According to r²SCAN+SOC, tetragonal Ta$_8$AlGaGe$_2$ in P422 has a volume of 16.8 Å³ per atom.